Simulation summary

| Compound | System | Method | Remark | Theoretical band gap [eV] |
|---|---|---|---|---|
| rock-salt MgO with 1 Zr and 2 Li on Mg sites in a 16-formula-unit supercell | most stable ordering identified (Cm), optimized at zero stress | HSE06 on r2SCAN+rVV10 geometries | not checked against measurements | 6.44 |
| bilayer of GaSe-type GaInSe2 (Se-In-Ga-Se from the bottom) on GaSe-type GaInSe2 (Se-Ga-In-Se from the bottom) in AbbA CbbC stacking | site letters run upward through the stack, cations lowercase and anions uppercase | optB86b-vdW | not checked against measurements | 1.02 |
| 1L-TaOF₂ in the NbOI₂-type phase | after relaxation of an initially polar structure | HSE06 on r2SCAN+rVV10 geometries | not checked against measurements; it has no polar well; another form is lower than the polar one | 1.44 |
| monolayer GaSe-type InS on a polar α-In₂Se₃-type Ga₂Se₃ monolayer | (1×1)/(1×1) supercell, polar-layer lattice strained to fit, out-of-plane dipole of the polar layer away from the GaSe-type InS on its sixfold side | rev-vdW-DF2 with spin-orbit coupling | not checked against measurements | 0.78 |